First-principles data

Crystal & Space group & Theory & Remark & Electron effective mass [m_0] \\
\hline
Cs2SnS2O8 & R-3m & GGA-PBEsol & - & 1.15 \\
Na3ScO3 & Pm-3m & HSE & - & 0.45 \\
KBaSrO6I & R3 & r²SCAN & - & 0.58 \\
calcium metaniobate & C2/m & r²SCAN & - & 1.22 \\
Ag3NbS4 & I-43m & GGA-PBEsol & - & 0.48 \\
SnSi3CGe3 & Pmm2 & r²SCAN & doubtful & 0.23 \\
CsLiCdTeSe & C222_1 & r²SCAN & - & 0.22 \\
Pb2SO & Pmc21 & r²SCAN+rVV10 & - & 0.36 \\
ZnTlAlS3Te & P1 & r²SCAN & - & 0.24 \\
RaBaSe2 & R-3m & SOGGA & - & 0.40 \\
MgHfGeO5 & Cmc21 & r²SCAN+D3(BJ)-ATM & - & 0.51 \\
Ge2AlTaO6 & R-3m & GGA-PBEsol & - & 0.49 \\